Relaxed structures from a DFT study of SiH3SiHSiH3 adsorbed on Si-terminated Mo5Si3(110)

They can include metastable forms and reference structures, such as a clean host or a free molecule. Learned potentials proposed many of the starting structures, and made any amorphous part.

A slab (H7Mo30Si27), relaxed in rev-vdW-DF2 with the first 21 atoms held:
64
Lattice="10.0396 0 0 -0.743 10.012 0 0 0 25" pbc="T T F"
Si 9.141 0.834 6
Si 7.344 2.503 6
Si 5.547 4.172 6
Si 3.75 5.84 6
Si 1.953 7.509 6
Si 0.156 9.178 6
Mo 6.842 0.161 7.01
Mo 1.4 1.508 7.01
Mo 3.248 3.498 7.01
Mo 7.846 4.845 7.01
Mo -0.346 6.835 7.01
Mo 4.251 8.183 7.01
Si 4.121 0.834 7.129
Si 0.527 4.172 7.129
Si 6.973 7.509 7.129
Mo 8.93 2.409 8.058
Mo 5.758 2.597 8.058
Mo 5.335 5.746 8.058
Mo 2.164 5.935 8.058
Mo 1.741 9.083 8.058
Mo 8.61 9.272 8.058
Si 0.782 0.841 9.377
Si 7.464 0.823 9.395
Mo 3.235 1.652 9.433
Mo 1.404 3.347 9.438
Si 3.864 4.167 9.377
Si 7.229 4.176 9.404
Mo 7.864 6.67 9.399
Si 0.281 7.5 9.396
Si 3.624 7.517 9.405
Mo 6.067 8.331 9.397
Mo 5.01 0.006 9.465
Mo -0.363 4.993 9.46
Mo 8.895 2.443 10.746
Mo 5.772 2.566 10.727
Mo 5.313 5.734 10.739
Mo 2.123 5.94 10.729
Mo 8.612 9.308 10.718
Mo 1.786 9.062 10.75
Si 6.969 7.532 11.623
Mo 1.416 1.522 11.734
Mo 3.195 3.438 11.719
Si 4.126 0.819 11.822
Si 0.498 4.185 11.834
Mo -0.402 6.901 11.838
Mo 6.867 0.136 11.936
Mo 7.787 4.891 11.917
Mo 4.264 8.085 11.94
Si 5.466 4.083 12.73
Si 0.168 9.22 12.746
Si 9.194 0.867 12.785
Si 7.349 2.512 12.831
Si 3.675 5.725 12.757
Si 1.925 7.477 12.839
H 6.369 0.309 13.604
H 7.399 5.37 13.721
H 4.733 7.898 13.754
Si 8.109 6.836 13.858
Si 6.223 8.573 13.896
H 6.024 8.935 15.347
H -0.048 5.389 15.951
Si 9.002 6.507 16.014
H -0.345 7.771 16.412
H 7.95 6.183 17.027

A slab (H7Mo30Si27), relaxed in rev-vdW-DF2 with the first 21 atoms held:
64
Lattice="10.0396 0 0 -0.743 10.012 0 0 0 25" pbc="T T F"
Si 9.141 0.834 6
Si 7.344 2.503 6
Si 5.547 4.172 6
Si 3.75 5.84 6
Si 1.953 7.509 6
Si 0.156 9.178 6
Mo 6.842 0.161 7.01
Mo 1.4 1.508 7.01
Mo 3.248 3.498 7.01
Mo 7.846 4.845 7.01
Mo -0.346 6.835 7.01
Mo 4.251 8.183 7.01
Si 4.121 0.834 7.129
Si 0.527 4.172 7.129
Si 6.973 7.509 7.129
Mo 8.93 2.409 8.058
Mo 5.758 2.597 8.058
Mo 5.335 5.746 8.058
Mo 2.164 5.935 8.058
Mo 1.741 9.083 8.058
Mo 8.61 9.272 8.058
Mo 4.995 0.01 9.429
Si 0.793 0.839 9.395
Si 7.459 0.834 9.376
Mo 3.24 1.659 9.446
Mo 1.417 3.343 9.445
Si 3.866 4.162 9.424
Si 7.2 4.177 9.378
Mo -0.356 4.991 9.401
Mo 7.86 6.694 9.419
Si 0.289 7.511 9.374
Si 3.636 7.498 9.381
Mo 6.091 8.33 9.428
Mo 8.957 2.409 10.704
Mo 2.169 5.911 10.731
Mo 8.611 9.265 10.714
Mo 5.727 2.588 10.76
Mo 5.341 5.755 10.763
Mo 1.725 9.131 10.75
Mo 6.797 0.141 11.717
Mo 7.95 4.871 11.698
Mo -0.346 6.812 11.714
Mo 4.251 8.23 11.722
Si 4.112 0.847 11.821
Si 0.534 4.199 11.777
Si 6.977 7.51 11.817
Mo 1.333 1.494 11.91
Mo 3.261 3.494 11.966
Si 7.403 2.509 12.703
Si 1.955 7.52 12.737
Si 9.05 0.747 12.756
Si 5.725 4.274 12.789
Si 3.74 5.903 12.768
Si 0.127 9.114 12.814
H 0.607 1.821 13.52
Si 2.034 2.662 14.088
Si 4.408 3.399 14.445
H 1.169 3.661 14.801
H 5.03 2.09 14.856
H 2.449 1.669 15.144
H 2.78 5.681 15.986
Si 3.947 4.799 16.28
H 5.142 5.64 16.583
H 3.64 3.947 17.469

A slab (H7Mo30Si27), relaxed in rev-vdW-DF2 with the first 21 atoms held:
64
Lattice="10.0396 0 0 -0.743 10.012 0 0 0 25" pbc="T T F"
Si 9.141 0.834 6
Si 7.344 2.503 6
Si 5.547 4.172 6
Si 3.75 5.84 6
Si 1.953 7.509 6
Si 0.156 9.178 6
Mo 6.842 0.161 7.01
Mo 1.4 1.508 7.01
Mo 3.248 3.498 7.01
Mo 7.846 4.845 7.01
Mo -0.346 6.835 7.01
Mo 4.251 8.183 7.01
Si 4.121 0.834 7.129
Si 0.527 4.172 7.129
Si 6.973 7.509 7.129
Mo 8.93 2.409 8.058
Mo 5.758 2.597 8.058
Mo 5.335 5.746 8.058
Mo 2.164 5.935 8.058
Mo 1.741 9.083 8.058
Mo 8.61 9.272 8.058
Mo 5.024 0.007 9.398
Si 0.786 0.839 9.395
Si 7.464 0.826 9.404
Mo 3.234 1.676 9.397
Si 3.866 4.173 9.405
Si 7.225 4.181 9.377
Mo -0.354 4.995 9.433
Mo 7.86 6.696 9.438
Si 0.274 7.502 9.377
Si 3.635 7.508 9.395
Mo 1.419 3.347 9.465
Mo 6.087 8.336 9.46
Mo 8.963 2.397 10.728
Mo 5.77 2.621 10.739
Mo 5.328 5.786 10.729
Mo 1.706 9.079 10.718
Mo 8.573 9.304 10.746
Mo 2.189 5.892 10.75
Si 4.098 0.836 11.622
Mo 7.902 4.902 11.719
Mo -0.358 6.819 11.734
Si 0.543 4.169 11.822
Si 6.957 7.537 11.834
Mo 4.182 8.234 11.838
Mo 6.792 0.215 11.916
Mo 1.427 1.484 11.935
Mo 3.346 3.492 11.94
Si 7.426 2.59 12.73
Si 1.912 7.494 12.746
Si 9.132 0.828 12.832
Si 5.656 4.255 12.757
Si 3.78 5.87 12.839
Si 0.127 9.122 12.786
H 1.218 1.97 13.603
H 6.285 0.57 13.719
H 3.567 3.039 13.753
Si 3.004 1.502 13.895
Si 4.134 9.762 13.857
H 2.629 1.677 15.345
H 5.714 7.997 15.957
Si 4.524 8.899 16.016
H 3.316 8.113 16.41
H 4.759 9.974 17.028

A slab (H7Mo30Si27), relaxed in rev-vdW-DF2 with the first 21 atoms held:
64
Lattice="10.0396 0 0 -0.743 10.012 0 0 0 25" pbc="T T F"
Si 9.141 0.834 6
Si 7.344 2.503 6
Si 5.547 4.172 6
Si 3.75 5.84 6
Si 1.953 7.509 6
Si 0.156 9.178 6
Mo 6.842 0.161 7.01
Mo 1.4 1.508 7.01
Mo 3.248 3.498 7.01
Mo 7.846 4.845 7.01
Mo -0.346 6.835 7.01
Mo 4.251 8.183 7.01
Si 4.121 0.834 7.129
Si 0.527 4.172 7.129
Si 6.973 7.509 7.129
Mo 8.93 2.409 8.058
Mo 5.758 2.597 8.058
Mo 5.335 5.746 8.058
Mo 2.164 5.935 8.058
Mo 1.741 9.083 8.058
Mo 8.61 9.272 8.058
Mo 5.009 0.018 9.417
Si 0.785 0.825 9.381
Si 7.475 0.837 9.374
Mo 3.24 1.654 9.427
Mo 1.402 3.349 9.426
Si 3.865 4.172 9.376
Si 7.24 4.176 9.396
Mo -0.353 4.997 9.445
Mo 7.862 6.68 9.447
Si 0.272 7.498 9.426
Si 3.605 7.512 9.38
Mo 6.088 8.327 9.402
Mo 5.76 2.59 10.715
Mo 5.364 5.745 10.705
Mo 8.61 9.248 10.723
Mo 8.912 2.453 10.751
Mo 2.134 5.925 10.767
Mo 1.75 9.089 10.762
Mo 6.841 0.137 11.714
Mo 1.399 1.552 11.721
Mo 3.2 3.476 11.716
Mo 4.357 8.207 11.7
Si 4.127 0.833 11.815
Si 0.515 4.181 11.809
Si 6.981 7.537 11.78
Mo 7.781 4.832 11.91
Mo -0.331 6.833 11.977
Si 9.141 0.841 12.738
Si 3.816 5.845 12.706
Si 0.138 9.238 12.749
Si 7.315 2.44 12.815
Si 5.459 4.082 12.757
Si 2.134 7.607 12.798
H 7.036 5.172 13.508
Si 8.489 5.973 14.094
Si 0.815 6.802 14.487
H 7.632 6.965 14.826
H 1.455 3.664 14.9
H 8.865 4.943 15.129
H 0.427 7.847 15.493
Si 1.698 4.937 15.641
H 3.162 5.086 15.907
H 0.972 4.897 16.948

A slab (H7Mo30Si27), relaxed in rev-vdW-DF2 with the first 21 atoms held:
64
Lattice="10.0396 0 0 -0.743 10.012 0 0 0 25" pbc="T T F"
Si 9.141 0.834 6
Si 7.344 2.503 6
Si 5.547 4.172 6
Si 3.75 5.84 6
Si 1.953 7.509 6
Si 0.156 9.178 6
Mo 6.842 0.161 7.01
Mo 1.4 1.508 7.01
Mo 3.248 3.498 7.01
Mo 7.846 4.845 7.01
Mo -0.346 6.835 7.01
Mo 4.251 8.183 7.01
Si 4.121 0.834 7.129
Si 0.527 4.172 7.129
Si 6.973 7.509 7.129
Mo 8.93 2.409 8.058
Mo 5.758 2.597 8.058
Mo 5.335 5.746 8.058
Mo 2.164 5.935 8.058
Mo 1.741 9.083 8.058
Mo 8.61 9.272 8.058
Mo 5.01 0.018 9.445
Si 0.764 0.845 9.381
Si 7.457 0.827 9.427
Mo 3.236 1.646 9.426
Mo 1.41 3.353 9.427
Si 3.874 4.163 9.377
Si 7.225 4.151 9.38
Mo -0.353 4.997 9.417
Mo 7.853 6.688 9.402
Si 0.281 7.516 9.374
Si 3.629 7.529 9.396
Mo 6.08 8.335 9.448
Mo 5.334 5.775 10.704
Mo 2.157 5.936 10.715
Mo 8.586 9.27 10.723
Mo 8.933 2.417 10.763
Mo 5.751 2.566 10.768
Mo 1.786 9.07 10.751
Mo 1.445 1.512 11.721
Mo 3.227 3.449 11.718
Mo 7.863 4.954 11.7
Mo -0.369 6.832 11.715
Si 4.134 0.823 11.811
Si 0.524 4.178 11.813
Si 7 7.52 11.782
Mo 4.243 8.118 11.913
Mo 6.839 0.176 11.979
Si 9.203 0.821 12.748
Si 5.546 4.238 12.706
Si 0.162 9.18 12.738
Si 7.427 2.693 12.799
Si 3.669 5.746 12.754
Si 1.891 7.478 12.815
H 4.635 7.395 13.509
Si 5.319 8.915 14.099
Si 6.723 1.32 14.489
H 6.367 8.134 14.84
H 3.542 1.736 14.908
H 4.263 9.221 15.129
H 7.794 1.008 15.495
Si 4.798 2.063 15.646
H 4.846 3.533 15.91
H 4.812 1.334 16.951
